Simulation summary

[r2SCAN] NNi3Pt (100) (space group #221) (remark: on the NiPt side of (100), O next to Ni, H to Pt): r²SCAN barrier height ΔE‡ for dissociating adsorbed H2O = 0.71 eV, TS energy for H2O bond scission calculated with the r2SCAN meta-GGA = -0.2 eV